First-principles data

At the r2SCAN+rVV10 level, a ferroelectric o-phase (Pca21) Hf0.5Zr0.5O2 (001) layer between two grounded W (110) contacts (8 cation planes thick, ordered alloy, bcc W strained to fit the film, abrupt single-domain model, polarization counted from cubic fluorite, with 1 O added for each outermost cation at its top interface) (remark: not checked against measurements; such voltages were far off in lab checks, mostly with the wrong sign) shows a built-in voltage Vbi (top minus bottom electron barrier, D = 0) of -0.03 V. At the PBEsol on r2SCAN+rVV10 geometries level, a shorted capacitor of wurtzite Al0.67Sc0.33N (0001) between Ti-ended TiN(111) electrodes (8 cation planes thick, ordered alloy with zigzag chains of the rarer cation, rock-salt TiN strained to fit the film, single domain, with Y in place of all the outermost cations at its top interface) (remark: not checked against measurements; the electrode is strained by up to 5.6%; an interface reacted; carriers spilled into the film in r2SCAN+rVV10, so barriers and fields reflect a pinned band edge, not the interface; such voltages were far off in lab checks, mostly with the wrong sign) shows a built-in voltage Vbi (top minus bottom electron barrier, D = 0) of -0.97 V. According to PBEsol on r2SCAN+rVV10 geometries, a short-circuited TaN(111)/Hf0.5Zr0.5O2(001)/TaN(111) capacitor with a polar Pca2_1 film and Ta-terminated electrodes (8 cation planes thick, ordered alloy, rock-salt TaN strained to fit the film, abrupt single-domain model, polarization counted from cubic fluorite, with 1/2 O removed and 1/2 N added for each outermost cation at its top interface) (remark: not checked against measurements; an electrode reconstructed; a band edge is near the Fermi level in r2SCAN+rVV10, so carriers may spill into the film; electrons in the film probably pin an interface's barrier; such voltages were far off in lab checks, mostly with the wrong sign) has a built-in voltage Vbi (top minus bottom electron barrier, D = 0) of -0.51 V. According to r2SCAN+rVV10, a shorted capacitor of polar (Pca21) Hf0.5Zr0.5O2 (001) on Ti-ended TiN(111) and under RuAl(110) (8 cation planes thick, ordered alloy, rock-salt TiN and CsCl-type RuAl strained to fit the film, abrupt single-domain model, polarization counted from cubic fluorite) (remark: not checked against measurements; such voltages were far off in lab checks, mostly with the wrong sign) has a built-in voltage Vbi (top minus bottom electron barrier, D = 0) of 1.01 V.